When Zr₂MoN₃ (space group #11) is calculated with MACE-MPA-0 (machine-learned potential), the volume is 11.7 Å^3/atom.
When the (100) surface of RbKBi2O4 (space group C2) (6.5 Å film) is calculated with HSE, the avg. NN distance rNN is 2.201 Å, the vertical distance between the film's topmost and bottommost nuclei is 4.950 Å and the shortest nearest-neighbor distance is 2.052 Å.
We ran MACE-MPA-0 (machine-learned potential) on laurionite-type SrHOI and found that its formation energy from the elements is -2.02 eV per atom.
We ran HISS on the (110) surface of Hf5Co4Zn (space group P4/mmm) (8.9 Å film) and found that its DOS near EF (about ±0.2 eV) is 0.344 states/eV per atom, its spin polarization near the Fermi level is 42.09 % and its largest local spin magnetic moment μ_spin is 1.733 μB.